First-principles data

[DFT-r2SCAN] Sc3SiSe2 (C2/c), (010) surface, 11.4 Å film: avg. NN distance rNN = 2.668 Å, film thickness t from the outermost nuclear positions = 9.907 Å, minimum atomic pair distance r_min = 2.612 Å
[DFT-r2SCAN] PbO2 (No. 87), (100) surface, 11.2 Å film: avg. NN distance rNN = 2.151 Å, film thickness t from the outermost nuclear positions = 10.91 Å, minimum atomic pair distance r_min = 2.108 Å
[DFT-r2SCAN] Rb2AcOsO6 (Fm-3m), (110) surface, 9.2 Å film: avg. NN distance rNN = 2.123 Å, film thickness t from the outermost nuclear positions = 8.545 Å, minimum atomic pair distance r_min = 1.767 Å
[DFT-HSE06] Y2CrMnO6 (No. 14), (010) surface, 8.5 Å film (remark: not the ground state): avg. NN distance rNN = 1.963 Å, film thickness t from the outermost nuclear positions = 7.347 Å, minimum atomic pair distance r_min = 1.848 Å
[DFT-r2SCAN] Hf4ZrC5 (I4/mmm), (110) surface, 6.9 Å film: avg. NN distance rNN = 2.268 Å, film thickness t from the outermost nuclear positions = 4.632 Å, minimum atomic pair distance r_min = 2.230 Å
[DFT-r2SCAN] HfPdSi (No. 62), (001) surface, 3.8 Å film: avg. NN distance rNN = 2.464 Å, film thickness t from the outermost nuclear positions = 2.163 Å, minimum atomic pair distance r_min = 2.357 Å
[DFT-r2SCAN] Li2TlMnBr6 (No. 2), (100) surface, 15.6 Å film: avg. NN distance rNN = 2.588 Å, film thickness t from the outermost nuclear positions = 15.91 Å, minimum atomic pair distance r_min = 2.455 Å
[DFT-PBEsol] TiTaMoIr, (110) film, about 9 Å thick, with Co for the outermost Ir: avg. NN distance rNN = 2.568 Å, distance between the outermost atomic planes = 6.517 Å, distance from a substituted site to the nearest host atom in the film = 2.440 Å
[DFT-r2SCAN] Sc3CuAl2 (No. 123), (101) surface, 9.2 Å film: avg. NN distance rNN = 2.733 Å, film thickness t from the outermost nuclear positions = 8.200 Å, minimum atomic pair distance r_min = 2.605 Å
[DFT-r2SCAN] GaAlAs2 (No. 164), (11-20) surface, 5.6 Å film (remark: doubtful: the cell's symmetry or starting geometry may have kept it from a lower structure): avg. NN distance rNN = 2.475 Å, film thickness t from the outermost nuclear positions = 4.466 Å, minimum atomic pair distance r_min = 2.450 Å
[DFT-PBEsol] Hf2Si, (10-10)-oriented slab, about 12 Å thick, with Ta for the outermost Hf: avg. NN distance rNN = 2.684 Å, distance between the outermost atomic planes = 10.46 Å, distance from a substituted site to the nearest host atom in the film = 2.637 Å
[DFT-PBEsol] KBaBi, (11-20)-oriented slab, about 12 Å thick, with Au for the outermost K: avg. NN distance rNN = 3.219 Å, distance between the outermost atomic planes = 9.506 Å, distance from a substituted site to the nearest host atom in the film = 2.863 Å